Computed values

crystal & case & method & remark & r(P-H) [Å] & smallest bond length d(P–In) [Å] & maximum P–In bond length [Å] \\
\hline
InP(110) (clean surface) & surface P atom (bonded to H and 3 In; 0.4 Å below the adsorbate-free surface's top heavy atom) beside the adsorbed product of the step H2O → OH* + H* (H2O dissociates at a bond to H), coverage 0.68 per nm² & r2SCAN+rVV10 & the product may have lower forms & 1.42 & 2.53 & 2.66 \\